Simulation summary

At the DFT-LDA level, AgLi (P4/mmm) shows a density of 6.726 g/cm³, an average nearest-neighbour interatomic distance of 2.641 Å, an a-axis lattice constant of 3.080 Å, a unit-cell edge length c of 2.987 Å and a ⟨dNN⟩ (Li site, 12-fold coordination) of 2.772 Å. Measurements on AgLi (CsCl type, Pm-3m) find a density of 5.99 g/cm³.
At the r2SCAN meta-GGA level, NbW2Mo2 (Cm) (+1.2% biaxial strain in the (001) plane) shows a longest Nb bond length in the first coordination shell of 2.809 Å and an εzz (z normal to the (001) plane) of -1.163 %.
According to AM05, MgSc2C2 (P-6m2) has a volume per atom of 15 Å³ per atom.
According to DFT (PBEsol), YTaO4 (P21) has an a-axis lattice constant of 5.133 Å, a b of 5.178 Å, a unit-cell edge length c of 5.333 Å, a density of 7.892 g/cm³, an average nearest-neighbour interatomic distance of 2.036 Å and a lattice angle β of the conventional cell of 97.61 deg. Experimentally, YTaO4 (phase not stated) has a density of 7.5 g/cm³ (Nb-activated phosphor).
At the DFT-LDA level, HfSSe (P3m1) shows an enthalpy of formation of -1.5 eV per atom.
According to rev-vdW-DF2, Ge3Sn (R3m) (remark: doubtful) has a density of states within about 0.2 eV of the Fermi energy of 0.087 states/eV per atom.
At the DFT (PBEsol) level, BaAl2RuO6 (P21/m) shows a volume per atom of 14 Å³ per atom.
At the revPBE+U level, KEuPd5Zn5 (Cmm2) (on the lattice of KEuPd5Cu5) shows a magnetic moment of 0.6 μB/atom.